DFT-PBEsol run on MgO in Fm-3m, no. 225, Cd on the Mg site (Cd_Mg), electrically neutral finished: distance from Cd to O (the 6 nearest O) = 2.22 Å, stretching force constant between Cd and O (the 6 nearest O) = 5.3 eV/Å²
DFT-PBEsol run on wurtzite OZn in P6_3mc, no. 186, Cd on the Zn site (Cd_Zn), electrically neutral finished: distance from Cd to O (the 3 nearest O) = 2.16 Å, stretching force constant between Cd and O (the 3 nearest O) = 6.9 eV/Å², distance from Cd to O (the 4th nearest O) = 2.17 Å, stretching force constant between Cd and O (the 4th nearest O) = 6.2 eV/Å²